Calculations on the (010) surface of CsCO2N6 (P21/c) (ending in O over CsN, from the bulk band edges) with hybrid DFT (HSE06) yield an ionization potential of 7.07 eV.